Computed values

Ba3Zn2(BO3)3F (Pnma) was studied in DFT-r2SCAN (remark: has imaginary modes; without LO-TO splitting), where its highest zone-center phonon frequency equals 1372 cm⁻¹.